Formula  System  Theory  Remark  Maximum harmonic vibrational wavenumber of H [1/cm]  q$_{Bader}$(H) [e]
H interstitial defect in amorphous InGaZnO$_4$, cooling rate = 3 K/ps  charge -1, with H bonded to In at 1.78 Å, and 2.49 Å from the nearest O  r2SCAN  a learned potential made the glass; this method's wavenumbers just missed their lab check  1490  -0.39